Calculated properties

[r²SCAN] Si: silicon with 1 P added and 3 Si removed, in charge state −1, structure f789f9: total energy change from the initial state = -0.85 eV